r2SCAN meta-GGA gives Ti₃Co₅ [No. 65] ([001] axis strained uniaxially by +1%) a DOS within ~0.2 eV of EF of 0.558 states/eV per atom, an electron spin polarization in an energy window around EF of 4.52 % and a largest on-site spin moment of 1.267 Bohr magnetons. PET-OMat-S (machine-learned potential) predicts that Ta₂Nb₂SiC₂ [No. 160] has a ΔHf of -0.4 eV per atom. MACE-MPA-0 (machine-learned potential) gives Ni₆CoSi₇ [No. 123] (remark: without LO-TO splitting) a maximum zone-center phonon frequency (no LO-TO splitting) of 350 1/cm. HSE06 hybrid DFT predicts that disodium oxide [No. 164] has a ΔE relative to R3̄m of 65.66 meV/atom. DFT (PBEsol) gives Pt₅Al₃ [No. 65] a Debye temperature from elastic constants of 321.7 K. AM05 gives InAl3N3As [Cm] a calculated energy band gap of 0.0 eV. r2SCAN meta-GGA gives Hf₄Cr₃C₂N₅ [No. 160] a cell volume per atom of 11 A^3/atom. r2SCAN meta-GGA gives NaRhSe₂ [No. 166] an a-axis lattice constant of 3.779 Å, a unit-cell parameter c of 19.71 Å, a crystal density of 5.800 g/cc and an average nearest-neighbor distance ⟨dNN⟩ of 2.635 Å. r2SCAN meta-GGA predicts that Ag2ZnGeSe2Te2 [P1] has a DOS within ~0.4 eV of EF of 0.360 states/eV per atom. SevenNet-l3i5 (machine-learned potential) predicts that ScPt₂Co [No. 123] has a cell volume per atom of 15 A^3/atom. r2SCAN+D3(BJ) predicts that Ga₃SbSe₂Te₄ [No. 6] has a mean distance between the gallium site and the 6 closest atoms of 2.860 Å. HSE06 hybrid DFT predicts that Au₂HgSiSTe₃ [No. 8] has a cell volume per atom of 29 A^3/atom.